First-principles data

According to DFT-PBEsol, monoclinic CoMn3P4 (Pm) has a calculated bandgap energy of 0.00 eV.

According to TM, a (10-10) thin film of CoPd (≈9-Å-thick layer, film plane {211} in the underlying cubic frame) has a work function φ of 4.78 eV.

According to MACE-MPA-0+D3(BJ) (machine-learned potential), the Si(As) defect (site 2 of 6) in triclinic As6In7P (P1) (1 in every 12 substituted) has a ΔE_sub of 1.16 eV.

At the DFT-PBEsol level, tetragonal AlGeSc (I4/mmm) shows an average volume per atom of 17.6 Å³/atom.